PtPdSi2 (space group Cc), (010)-plane biaxial strain: +3% | PBE | longest Si–X distance (X = first-shell neighbor) 2.991 Å | lattice strain Δd/d0 of the (010) planes -2.710 %